DFT results

Formula	Space group	System	Theory	Remark	Result	lab value
NbW2MoS8	P3m1	+2% biaxial strain in the (0001) plane	PBE+D3(BJ)	-	strain normal to the (0001) plane -0.566 %	-
orthorhombic Y2Zr3Al3	#38	-	MACE-MPA-0 (machine-learned potential)	doubtful: it relaxed to a cell whose proportions differ from the given one's by over 8%	volume 22.2 Å³/atom	-
Hf4SSe7	Cm	+1.2% biaxial strain in the (100) plane	MACE-MPA-0+D3(BJ) (machine-learned potential)	-	volume 24.0 Å³/atom	-
trigonal Ga2BAs3	#156	biaxial ε∥ = +3.6%, (10-10) plane	PBE	-	volume 21.7 Å³/atom	-
cubic Si7Ge	#215	-	GFN1-xTB (tight binding)	-	theoretical band gap 0.23 eV	-
orthorhombic Pt2GeSi	#26	uniaxial strain ∥ [001]: +2.4%	PBEsol	-	volume 15.7 Å³/atom	-
orthorhombic AlB5N6	#38	at 2 GPa	GFN1-xTB (tight binding)	-	volume 9.5 Å³/atom	-
GaBN2	P3m1	-	mBJ	-	theoretical smallest direct gap 4.212 eV	-
VN	P63mc	-	PBEsol	-	lowest optical phonon at the zone centre (negative if imaginary) 108.4 cm⁻¹	-
cubic KGaHg2	#216	in the KIn2Ga lattice	LDA	-	density of states within about 0.2 eV of the Fermi level 0.445 states/eV per atom; mean Fermi velocity 8.533 10⁵ m/s	-
monoclinic HfNb3Si4	#6	-	LDA	-	density of states within about 0.2 eV of the Fermi level 0.500 states/eV per atom	-
tetragonal PtSi	#129	-	PBEsol	-	density 12.93 g/cm³; mean distance to the nearest neighbour 2.423 Å; lattice constant a 3.403 Å; lattice constant c 4.947 Å; mean distance from the Pt site to its 10 nearest neighbours 2.695 Å	PtSi (MnP type, Pnma): density 12.394 g/cm³ (X-ray density)